Crystal, Space group, Case, Functional, Remark, Magnetic moment per atom [μB/atom], measured
Co2Al3, "R-3m, no. 166", -, hybrid DFT (HSE06), -, 0.65, -
CoNi2, Immm, "(001) surface, 3.7 Å film", PBEsol+SOC, -, 1.11, -
YMn2Si2, I4/mmm, -, vdW-DF-C09, -, 0.67, -
CrB4, Pnnm, "(001) surface, 7.1 Å film", r2SCAN+rVV10, -, 0.15, -
Fe2PtPdNi2, P4/mmm, "(110) surface, 5.6 Å film", DFT (r2SCAN), -, 1.48, -
PuNiC2, Amm2, "(010) surface, 9.0 Å film", hybrid DFT (HSE06), -, 1.35, -
CoPd(10-11) surface, "R-3m, no. 166", film thickness 9.1 Å, HSE12s, "doubtful: the cells may be in different spin or electronic states, so their differences needn't come from the stated change", 1.19, -
FeNi5(110) surface, "Pmmm, no. 47", film thickness 6.0 Å, DFT (PBEsol), -, 1.02, -
MnRh2Al3(110) surface, "P4/mmm, no. 123", film thickness 8.3 Å, HSEsol, -, 0.54, -
americium(III) oxychloride(100) surface, "P4/nmm, no. 129", film thickness 3.9 Å, DFT (PBEsol), -, 2.00, -
VPd3, P63/mmc, -, HISS, "doubtful: the cells may be in different spin or electronic states, so their differences needn't come from the stated change", 0.61, -
Ca4FeO5(100) surface, "I4/m, no. 87", film thickness 7.3 Å, DFT (r2SCAN), -, 0.40, -
SrCo2PAs, I4mm, "(100) surface, 5.7 Å film", DFT (PBEsol), -, 0.09, -
FeCoNi, -, "(001) slab, thickness t ≈ 11 Å (ordered-cell indices)", hybrid DFT (HSE06), -, 1.91, -
FrCrSe2, R-3m, "(11-20) surface, 3.9 Å film", DFT (PBEsol), -, 0.75, -
GdRu2B2(010) surface, "Fddd, no. 70", film thickness 4.4 Å, hybrid DFT (HSE06), -, 1.40, -
TaCo4Al3, "I4/mmm, no. 139", -, hybrid DFT (HSE06), -, 0.31, -
Rb2AgNiF6, "Fm-3m, no. 225", -, hybrid DFT (HSE06), -, 0.10, -
YMn2PN(100) surface, "Cmcm, no. 63", film thickness 3.6 Å, HSE12s, -, 1.86, -
Ti3CrN4(11-20) surface, "R-3m, no. 166", film thickness 7.4 Å, DFT (PBEsol), doubtful, 0.04, -
Mg4Co, "C2/c, no. 15", -, DFT (PBEsol), -, 0.18, -
TiPt2Al4, R-3m, "(10-11) surface, 10.9 Å film", DFT (r2SCAN), -, 0.14, -
iron monoaluminide(001) surface, "Imma, no. 74", film thickness 16.3 Å, MS-PBEl, -, 1.07, -
Fe8Al2Si, "C2/m, no. 12", -, hybrid DFT (HSE06), -, 1.86, -
alpha-dicobalt silicide, -, -, DFT (LDA), -, 0.10, -
manganese gallium oxide(110) surface, "C2/m, no. 12", film thickness 5.7 Å, hybrid DFT (HSE06), not the ground state, 0.71, -
MnFePd4Al8, "P2/m, no. 10", -, LAK, -, 0.30, -
CoPd2, Immm, "(110) surface, 10.9 Å film", AM05, -, 0.90, -
FeBi2HfO6, P21/c, "(010) surface, 9.0 Å film", hybrid DFT (HSE06), -, 0.40, -
chromic iodide, "R-3, no. 148", -, MVS, -, 0.75, saturation moment per atom 0.775 μB (BiI3 type)
TiCo5(100) surface, "Cmmm, no. 65", film thickness 7.0 Å, DFT (PBEsol), doubtful, 1.03, -
cobalt dibromide, "P-3m1, no. 164", "nanosheet, thickness of 4 layers", DFT (LDA), -, 1.00, -